Li2MgZnN2 in R3m | r2SCAN meta-GGA | electron effective mass: 0.22 electron masses
potassium hexaiodotellurate(IV) in Fm-3m, #225 | EV93 | electron effective mass: 0.31 electron masses
LiCaAs in P4/nmm, #129 | r2SCAN meta-GGA | electron effective mass: 0.24 electron masses
Al2SSe2 in Cc, #9 | optB88-vdW | electron effective mass: 0.25 electron masses
K4Li4Te3Se in Pm | optPBE-vdW | electron effective mass: 0.26 electron masses
MgCdSn2As4 in I-4, #82 | HISS | electron effective mass: 0.08 electron masses
Bi3AlS6 in R3m, #160 | DFT-LDA | electron effective mass: 0.21 electron masses
Rb2AuBi in Cmcm, #63 | r2SCAN meta-GGA | electron effective mass: 0.23 electron masses
CaAl2Si2O8 in P-3 | GGA-PBEsol | electron effective mass: 0.46 electron masses
Na2YSbTe4 in P2/m, #10 | HLE17 (remark: doubtful) | electron effective mass: 0.25 electron masses
gallium(III) arsenate in F-43m, #216 | r2SCAN meta-GGA | electron effective mass: 0.35 electron masses
Sr2CaSbBr2Cl in P4/mmm, #123 | r2SCAN+D4 | electron effective mass: 0.42 electron masses
CsTlAg2Br3Cl in P1 | r2SCAN+SOC | electron effective mass: 1.48 electron masses
Fr2Rb2Cu3AgTe4 in Cm | GGA-PBEsol | electron effective mass: 0.07 electron masses
Sc2Bi3Sb3S12 in R3, #146 | DFT-LDA | electron effective mass: 0.57 electron masses
Sr3CaTa2O9 in P-3m1 | GGA-PBEsol | electron effective mass: 0.65 electron masses
Sr2AlBiO6 in I4/m, #87 | GGA-PBEsol | electron effective mass: 0.38 electron masses
CsIrS2 in R3m, #160 | r2SCAN+D3(BJ)-ATM | electron effective mass: 0.50 electron masses
AgZnAsO4 in I-4 | GGA-PBEsol | electron effective mass: 0.33 electron masses
Al3GaGeAs2Se in Cm, #8 | DFT-LDA (remark: doubtful) | electron effective mass: 0.35 electron masses
TeSnO4 in P213, #198 | r2SCAN+rVV10 | electron effective mass: 1.04 electron masses
AgMg2GaS4 in I-42m | DFT-LDA | electron effective mass: 0.21 electron masses
K2ScF5 in P4/mmm, #123 | r2SCAN meta-GGA (remark: doubtful) | electron effective mass: 3.62 electron masses
GaAlB2N4 in Amm2, #38 | OFR2 | electron effective mass: 0.47 electron masses